LaOsSi₃ (space group No. 107), r²SCAN geometry
functional: DFT (r2SCAN)
Sharvin conductance per unit area through the (001) plane: 0.523 ×10¹⁵ S/m²
Sharvin conductance per unit area through the (100) plane: 0.368 ×10¹⁵ S/m²
Sharvin conductance per unit area through the (110) plane: 0.354 ×10¹⁵ S/m²
Sharvin conductance per unit area through the (101) plane: 0.400 ×10¹⁵ S/m²
Sharvin conductance per unit area through the (111) plane: 0.374 ×10¹⁵ S/m²

Pd₂Zn (space group No. 62), r2SCAN-optimized geometry with lattice parameters b < a < c
functional: DFT (PBEsol)
Sharvin conductance per unit area through the (001) plane: 0.454 ×10¹⁵ S/m²
Sharvin conductance per unit area through the (100) plane: 0.474 ×10¹⁵ S/m²
Sharvin conductance per unit area through the (010) plane: 0.299 ×10¹⁵ S/m²
Sharvin conductance per unit area through the (110) plane: 0.402 ×10¹⁵ S/m²
Sharvin conductance per unit area through the (101) plane: 0.496 ×10¹⁵ S/m²
Sharvin conductance per unit area through the (011) plane: 0.357 ×10¹⁵ S/m²

Pd5AlI2 (space group I4/mmm), r2SCAN structure
functional: LAK
remark: without dispersion, so weakly bound layers or chains may lie too far apart
Sharvin conductance per unit area through the (001) plane: 0.0648 ×10¹⁵ S/m²
Sharvin conductance per unit area through the (100) plane: 0.186 ×10¹⁵ S/m²
Sharvin conductance per unit area through the (110) plane: 0.236 ×10¹⁵ S/m²
Sharvin conductance per unit area through the (101) plane: 0.184 ×10¹⁵ S/m²
Sharvin conductance per unit area through the (111) plane: 0.233 ×10¹⁵ S/m²

Sc₃SnB (space group No. 221), r²SCAN geometry
functional: hybrid DFT (HSE06)
Sharvin conductance per unit area through the (001) plane: 0.0964 ×10¹⁵ S/m²
Sharvin conductance per unit area through the (110) plane: 0.0950 ×10¹⁵ S/m²
Sharvin conductance per unit area through the (111) plane: 0.0982 ×10¹⁵ S/m²

ScOsB₂ (space group No. 62), r2SCAN-optimized geometry with lattice parameters b < a < c
functional: DFT (r2SCAN)
Sharvin conductance per unit area through the (111) plane: 0.248 ×10¹⁵ S/m²

α-LiBi
functional: RPBE
remark: not checked against measurements
Sharvin conductance per unit area through the (001) plane: 0.457 ×10¹⁵ S/m²
Sharvin conductance per unit area through the (100) plane: 0.724 ×10¹⁵ S/m²
Sharvin conductance per unit area through the (110) plane: 0.821 ×10¹⁵ S/m²
Sharvin conductance per unit area through the (101) plane: 0.689 ×10¹⁵ S/m²
Sharvin conductance per unit area through the (111) plane: 0.799 ×10¹⁵ S/m²
direction-averaged specific Sharvin conductance: 0.721 ×10¹⁵ S/m²

B2 ScZn (space group Pm-3m), r2SCAN structure
functional: LAK
Sharvin conductance per unit area through the (001) plane: 0.630 ×10¹⁵ S/m²
Sharvin conductance per unit area through the (110) plane: 0.716 ×10¹⁵ S/m²
Sharvin conductance per unit area through the (111) plane: 0.737 ×10¹⁵ S/m²

cubic Laves phase HfNi₂, r²SCAN geometry
functional: DFT (r2SCAN)
Sharvin conductance per unit area through the (001) plane: 0.458 ×10¹⁵ S/m²
Sharvin conductance per unit area through the (110) plane: 0.480 ×10¹⁵ S/m²
Sharvin conductance per unit area through the (111) plane: 0.498 ×10¹⁵ S/m²

epsilon-Au₃In, a < b setting
functional: TASK
remark: not checked against measurements
Sharvin conductance per unit area through the (001) plane: 0.730 ×10¹⁵ S/m²
Sharvin conductance per unit area through the (100) plane: 0.836 ×10¹⁵ S/m²
Sharvin conductance per unit area through the (010) plane: 0.819 ×10¹⁵ S/m²
Sharvin conductance per unit area through the (110) plane: 0.845 ×10¹⁵ S/m²
Sharvin conductance per unit area through the (101) plane: 0.811 ×10¹⁵ S/m²
Sharvin conductance per unit area through the (011) plane: 0.781 ×10¹⁵ S/m²

La₇Pt₃ (space group No. 186), r²SCAN geometry
functional: r2SCAN + spin-orbit coupling
Sharvin conductance per unit area through the (0001) plane: 0.238 ×10¹⁵ S/m²
Sharvin conductance per unit area through the (10-10) plane: 0.171 ×10¹⁵ S/m²
Sharvin conductance per unit area through the (11-20) plane: 0.174 ×10¹⁵ S/m²
Sharvin conductance per unit area through the (10-11) plane: 0.218 ×10¹⁵ S/m²

V₃B₄ (space group No. 71)
functional: TASK
remark: not checked against measurements
Sharvin conductance per unit area through the (001) plane: 0.717 ×10¹⁵ S/m²
Sharvin conductance per unit area through the (100) plane: 0.886 ×10¹⁵ S/m²
Sharvin conductance per unit area through the (010) plane: 0.779 ×10¹⁵ S/m²
Sharvin conductance per unit area through the (110) plane: 0.795 ×10¹⁵ S/m²
Sharvin conductance per unit area through the (101) plane: 0.880 ×10¹⁵ S/m²
Sharvin conductance per unit area through the (011) plane: 0.774 ×10¹⁵ S/m²

MoPt (space group No. 51), r2SCAN-optimized geometry with lattice parameters b < a < c
functional: DFT (r2SCAN)
Sharvin conductance per unit area through the (111) plane: 0.851 ×10¹⁵ S/m²

BaRh₃Pb₆ (space group No. 63), r²SCAN geometry, c < a < b setting
functional: DFT (PBEsol)
Sharvin conductance per unit area through the (111) plane: 0.391 ×10¹⁵ S/m²

eta2-CuAl (space group No. 12)
functional: DFT (r2SCAN)
remark: not checked against measurements
Sharvin conductance per unit area through the (001) plane: 0.620 ×10¹⁵ S/m²
Sharvin conductance per unit area through the (100) plane: 0.552 ×10¹⁵ S/m²
Sharvin conductance per unit area through the (010) plane: 0.629 ×10¹⁵ S/m²
Sharvin conductance per unit area through the (110) plane: 0.628 ×10¹⁵ S/m²
Sharvin conductance per unit area through the (101) plane: 0.584 ×10¹⁵ S/m²
Sharvin conductance per unit area through the (011) plane: 0.660 ×10¹⁵ S/m²

Y₃Pd₂ (space group No. 148), r²SCAN geometry
functional: hybrid DFT (HSE06)
remark: a lower, magnetic state may exist
Sharvin conductance per unit area through the (0001) plane: 0.298 ×10¹⁵ S/m²
Sharvin conductance per unit area through the (10-10) plane: 0.243 ×10¹⁵ S/m²
Sharvin conductance per unit area through the (11-20) plane: 0.242 ×10¹⁵ S/m²
Sharvin conductance per unit area through the (10-11) plane: 0.252 ×10¹⁵ S/m²

Ti₂GaN (space group No. 194), r²SCAN geometry
functional: DFT (r2SCAN)
Sharvin conductance per unit area through the (0001) plane: 0.471 ×10¹⁵ S/m²
Sharvin conductance per unit area through the (10-10) plane: 0.453 ×10¹⁵ S/m²
Sharvin conductance per unit area through the (11-20) plane: 0.448 ×10¹⁵ S/m²
Sharvin conductance per unit area through the (10-11) plane: 0.469 ×10¹⁵ S/m²

Ta3Sn (space group Pm-3n), r2SCAN structure
functional: hybrid DFT (HSE06)
Sharvin conductance per unit area through the (001) plane: 0.591 ×10¹⁵ S/m²
Sharvin conductance per unit area through the (110) plane: 0.621 ×10¹⁵ S/m²
Sharvin conductance per unit area through the (111) plane: 0.626 ×10¹⁵ S/m²

YB4 (space group P4/mbm), r2SCAN structure
functional: LAK
Sharvin conductance per unit area through the (001) plane: 0.329 ×10¹⁵ S/m²
Sharvin conductance per unit area through the (100) plane: 0.205 ×10¹⁵ S/m²
Sharvin conductance per unit area through the (110) plane: 0.199 ×10¹⁵ S/m²
Sharvin conductance per unit area through the (101) plane: 0.298 ×10¹⁵ S/m²
Sharvin conductance per unit area through the (111) plane: 0.279 ×10¹⁵ S/m²

Lu₃Ir₂Ge₃ (space group No. 63), r²SCAN geometry, a < b < c setting
functional: LAK
Sharvin conductance per unit area through the (111) plane: 0.357 ×10¹⁵ S/m²

Ca₂Pt₂Cd (space group No. 71), r²SCAN geometry, a < b < c setting
functional: DFT (PBEsol)
Sharvin conductance per unit area through the (111) plane: 0.556 ×10¹⁵ S/m²

CoSn-type RhPb
functional: TASK
remark: not checked against measurements; the lattice has imaginary phonons at 295 K in one or more functionals
Sharvin conductance per unit area through the (0001) plane: 0.817 ×10¹⁵ S/m²
Sharvin conductance per unit area through the (10-10) plane: 0.231 ×10¹⁵ S/m²
Sharvin conductance per unit area through the (11-20) plane: 0.235 ×10¹⁵ S/m²
Sharvin conductance per unit area through the (10-11) plane: 0.624 ×10¹⁵ S/m²
direction-averaged specific Sharvin conductance: 0.471 ×10¹⁵ S/m²

TlCu₂S₂ (space group No. 139), r²SCAN geometry
functional: LAK
Sharvin conductance per unit area through the (001) plane: 0.165 ×10¹⁵ S/m²
Sharvin conductance per unit area through the (100) plane: 0.415 ×10¹⁵ S/m²
Sharvin conductance per unit area through the (110) plane: 0.396 ×10¹⁵ S/m²
Sharvin conductance per unit area through the (101) plane: 0.403 ×10¹⁵ S/m²
Sharvin conductance per unit area through the (111) plane: 0.392 ×10¹⁵ S/m²

scandium digermanide (space group No. 63)
functional: DFT (PBEsol)
remark: not checked against measurements
Sharvin conductance per unit area through the (001) plane: 0.710 ×10¹⁵ S/m²
Sharvin conductance per unit area through the (100) plane: 0.592 ×10¹⁵ S/m²
Sharvin conductance per unit area through the (010) plane: 0.487 ×10¹⁵ S/m²
Sharvin conductance per unit area through the (110) plane: 0.586 ×10¹⁵ S/m²
Sharvin conductance per unit area through the (101) plane: 0.634 ×10¹⁵ S/m²
Sharvin conductance per unit area through the (011) plane: 0.710 ×10¹⁵ S/m²

LuRuB₄ (space group No. 55), r²SCAN geometry, c < a < b setting
functional: hybrid DFT (HSE06)
Sharvin conductance per unit area through the (111) plane: 0.202 ×10¹⁵ S/m²

palladium silicide (space group No. 189), r²SCAN geometry
functional: DFT (PBEsol)
Sharvin conductance per unit area through the (0001) plane: 0.479 ×10¹⁵ S/m²
Sharvin conductance per unit area through the (10-10) plane: 0.351 ×10¹⁵ S/m²
Sharvin conductance per unit area through the (11-20) plane: 0.360 ×10¹⁵ S/m²
Sharvin conductance per unit area through the (10-11) plane: 0.440 ×10¹⁵ S/m²

Mg₂Ir₅GaB₂ (space group No. 127), r²SCAN geometry
functional: DFT (r2SCAN)
Sharvin conductance per unit area through the (001) plane: 0.562 ×10¹⁵ S/m²
Sharvin conductance per unit area through the (100) plane: 0.379 ×10¹⁵ S/m²
Sharvin conductance per unit area through the (110) plane: 0.350 ×10¹⁵ S/m²
Sharvin conductance per unit area through the (101) plane: 0.553 ×10¹⁵ S/m²
Sharvin conductance per unit area through the (111) plane: 0.545 ×10¹⁵ S/m²

HfGa (space group Pbcm), r2SCAN structure, axes c < b < a
functional: DFT (r2SCAN)
Sharvin conductance per unit area through the (111) plane: 0.294 ×10¹⁵ S/m²

ScPtSi (space group Pnma), r2SCAN structure, axes b < a < c
functional: DFT (r2SCAN)
Sharvin conductance per unit area through the (001) plane: 0.280 ×10¹⁵ S/m²
Sharvin conductance per unit area through the (100) plane: 0.347 ×10¹⁵ S/m²
Sharvin conductance per unit area through the (010) plane: 0.603 ×10¹⁵ S/m²
Sharvin conductance per unit area through the (110) plane: 0.535 ×10¹⁵ S/m²
Sharvin conductance per unit area through the (101) plane: 0.325 ×10¹⁵ S/m²
Sharvin conductance per unit area through the (011) plane: 0.551 ×10¹⁵ S/m²

niobium gallium carbide MAX phase (space group No. 194), r²SCAN geometry
functional: r2SCAN + spin-orbit coupling
Sharvin conductance per unit area through the (0001) plane: 0.352 ×10¹⁵ S/m²
Sharvin conductance per unit area through the (10-10) plane: 0.633 ×10¹⁵ S/m²
Sharvin conductance per unit area through the (11-20) plane: 0.632 ×10¹⁵ S/m²
Sharvin conductance per unit area through the (10-11) plane: 0.629 ×10¹⁵ S/m²

A15 Zr₃Au, r²SCAN geometry
functional: LAK
Sharvin conductance per unit area through the (001) plane: 0.479 ×10¹⁵ S/m²
Sharvin conductance per unit area through the (110) plane: 0.511 ×10¹⁵ S/m²
Sharvin conductance per unit area through the (111) plane: 0.526 ×10¹⁵ S/m²

γ-molybdenum monocarbide (space group No. 187), r²SCAN geometry
functional: LAK
Sharvin conductance per unit area through the (0001) plane: 0.317 ×10¹⁵ S/m²
Sharvin conductance per unit area through the (10-10) plane: 0.419 ×10¹⁵ S/m²
Sharvin conductance per unit area through the (11-20) plane: 0.421 ×10¹⁵ S/m²
Sharvin conductance per unit area through the (10-11) plane: 0.419 ×10¹⁵ S/m²

NbNiAs (space group No. 62), r2SCAN-optimized geometry with lattice parameters b < a < c
functional: r2SCAN + spin-orbit coupling
Sharvin conductance per unit area through the (001) plane: 0.153 ×10¹⁵ S/m²
Sharvin conductance per unit area through the (100) plane: 0.145 ×10¹⁵ S/m²
Sharvin conductance per unit area through the (010) plane: 0.143 ×10¹⁵ S/m²
Sharvin conductance per unit area through the (110) plane: 0.146 ×10¹⁵ S/m²
Sharvin conductance per unit area through the (101) plane: 0.156 ×10¹⁵ S/m²
Sharvin conductance per unit area through the (011) plane: 0.146 ×10¹⁵ S/m²